Computed values

CaN7 (R-3m)
functional: DFT-r2SCAN
volume per atom: 21.4 Å³ per atom